First-principles data

We ran HISS on an O vacancy near the interface of SiO2 on 4H-SiC(1-100) (4.4 Å into the amorphous SiO2 from interface 1, at a site bonded to 2 Si) (remark: one site in one model; shallow levels aren't counted) and found that its stable charge with the Fermi level at the VBM of 4H-SiC is 2 e and its stable charge with the Fermi level at the CBM of 4H-SiC is 0.00 e.